DFT results

| Formula | Symmetry | Case | Functional | Result |
|---|---|---|---|---|
| Cu11Ir | P-62m | - | BEEF-vdW | DOS near EF (about ±0.4 eV) 0.425 states/eV per atom |
| BaGd2Se3 | C2/m | - | HSE06 | DOS near EF (about ±0.4 eV) 0.337 states/eV per atom; largest atomic spin magnetic moment 7.176 Bohr magnetons |
| Zr3S2Se2Te2 | P3m1 | ordered P3m1 structure with 18% unlike-atom pairs | rev-vdW-DF2 | DOS near EF (about ±0.4 eV) 0.553 states/eV per atom |
| Al6N3As2P | Cm | - | r²SCAN | DOS near EF (about ±0.4 eV) 0.031 states/eV per atom |
| Sn2AuPdNi8 | P-1 | at p = 2.5 GPa | PBEsol | DOS near EF (about ±0.4 eV) 1.281 states/eV per atom |
| AlIrNbLi | P-42m | - | MN15-L | DOS near EF (about ±0.4 eV) 0.227 states/eV per atom |
| La4Zn3 | R-3 | - | PBEsol | DOS near EF (about ±0.4 eV) 1.103 states/eV per atom; G_Hill 16.09 GPa; modulus of elasticity (Hill average) 43.26 GPa; elastic modulus C11 71.90 GPa; elastic modulus C12 34.81 GPa; elastic modulus C13 31.23 GPa |
| W2IrRh3Al2 | Amm2 | - | OFR2 | DOS near EF (about ±0.4 eV) 0.353 states/eV per atom |
| Ni10Pd4CoFe | C2/m | ε_[010] = -0.5%, uniaxial | PBEsol | DOS near EF (about ±0.4 eV) 1.276 states/eV per atom; degree of spin polarisation around EF -51.85 %; largest atomic spin magnetic moment 2.724 Bohr magnetons; strain energy Es 0.191 meV per atom; uniaxial stress (tension positive) -1.053 GPa |
| C3H6N10Te3 | P1 | at p = 2 GPa | r²SCAN | DOS near EF (about ±0.4 eV) 0.131 states/eV per atom |
| Co6Nb4Ta3 | R-3m | - | optB86b-vdW | DOS near EF (about ±0.4 eV) 1.054 states/eV per atom |
| Ti6C3S2 | C2/m | (100) biaxial strain, ε = +1% | PBEsol | DOS near EF (about ±0.4 eV) 0.507 states/eV per atom; strain energy Es 2.266 meV per atom; average in-plane stress (σxx + σyy)/2 (tensile > 0) 2.801 GPa |
| TiNi3Ge2 | P63/mmc | -2.4% uniaxial strain along [0001], other dimensions held | LDA | DOS near EF (about ±0.4 eV) 0.686 states/eV per atom |
| Ta4V2C3N3 | P3m1 | - | LDA | DOS near EF (about ±0.4 eV) 0.564 states/eV per atom |
| TiAg6Al5 | Cmmm | - | r²SCAN | DOS near EF (about ±0.4 eV) 0.407 states/eV per atom |
| ordered In2.5Ga0.5Se4 | I-4 | - | WC | DOS near EF (about ±0.4 eV) 0.263 states/eV per atom |